SOGGA gives GaInCuAgSe$_4$ (#82) ((100) plane strained biaxially by +2%) an energy relative to the unstrained cell of 3.290 meV/atom and a mean in-plane stress, positive in tension of 1.108 GPa. rev-vdW-DF2 predicts that Mo$_3$NbSe$_6$Te$_2$ (#156) ((0001) plane strained biaxially by -0.8%) has an energy relative to the unstrained cell of 1.779 meV/atom and a mean in-plane stress, positive in tension of -1.534 GPa. MEAM (force field) gives Ni$_2$Mn (#12) (+0.75% uniaxial strain parallel to [010]) an energy relative to the unstrained cell of 0.354 meV/atom and a uniaxial stress, positive in tension of 1.305 GPa. PET-OMAD-S (machine-learned potential) predicts that Ga$_2$AlN$_3$ (#36) (uniaxial [001] strain of -4.5%, laterally clamped) has an energy relative to the unstrained cell of 26.57 meV/atom and a uniaxial stress, positive in tension of -17.17 GPa. GFN1-xTB (tight binding) gives ordered GaP$_{0.5}$As$_{0.5}$ (#8) ((010) plane strained biaxially by +2%) an energy relative to the unstrained cell of 7.119 meV/atom and a mean in-plane stress, positive in tension of 2.424 GPa. DFT-PBEsol gives A15 trimolybdenum silicide (#223) (-3% uniaxial strain parallel to [001]) an energy relative to the unstrained cell of 19.55 meV/atom and a uniaxial stress, positive in tension of -14.71 GPa. DFT (r2SCAN) gives GaIn$_4$Au$_3$Ba$_2$ (#115) ((100) plane strained biaxially by -1%) (remark: doubtful) an energy relative to the unstrained cell of 1.746 meV/atom. DFT-PBEsol gives InRu$_4$Zr$_5$ (#123) (uniaxial [100] strain of +2.4%, laterally clamped) an energy relative to the unstrained cell of 9.625 meV/atom and a uniaxial stress, positive in tension of 6.911 GPa. EAM (force field) predicts that purple plague (AuAl2) (Fm-3m) (+4.5% shear strain between [001] and [110]) has an energy relative to the unstrained cell of -4.471 meV/atom and a shear stress of -1.568 GPa. r²SCAN+rVV10 predicts that Al$_5$GaN$_5$Sb (#156) (+2.25% equibiaxial strain in (0001), other strain components zero) (remark: doubtful: two programs disagree under rev-vdW-DF2) has an energy relative to the unstrained cell of 15.14 meV/atom. SevenNet-0 (machine-learned potential) predicts that Ag2CuAu9 (C2/m) (+1.5% biaxial strain in the (100) plane, other dimensions held) has an energy relative to the unstrained cell of 5.864 meV/atom and a mean in-plane stress, positive in tension of 3.384 GPa. CHGNet 0.3.0 (machine-learned potential) predicts that Nb3Ni4 (I4/mmm) (-0.75% biaxial strain in the (110) plane) has an energy relative to the unstrained cell of 1.171 meV/atom and a mean in-plane stress, positive in tension of -1.796 GPa. MACE-MPA-0 (machine-learned potential) gives La2FeRhGe4 (Amm2) (+0.75% biaxial strain in the (010) plane) an energy relative to the unstrained cell of 1.180 meV/atom and a mean in-plane stress, positive in tension of 1.218 GPa. DFT-PBEsol gives ordered Si$_{0.5}$Ge$_{0.4}$Sn$_{0.1}$ (#44) (uniaxial [001] strain of +2.4%, laterally clamped) an energy relative to the unstrained cell of 4.781 meV/atom and a uniaxial stress, positive in tension of 2.952 GPa. PET-MAD-S 1.6 (machine-learned potential) gives SnKAs (#186) ((10$\bar{1}$0) plane strained biaxially by -2%) an energy relative to the unstrained cell of 4.280 meV/atom and a mean in-plane stress, positive in tension of -1.078 GPa. PET-OMat-S+D3(BJ) (machine-learned potential) gives silver antimony sulfide (AgSbS$_2$) (#62) ((010) plane strained biaxially by +1%) an energy relative to the unstrained cell of 1.000 meV/atom and a mean in-plane stress, positive in tension of 0.703 GPa.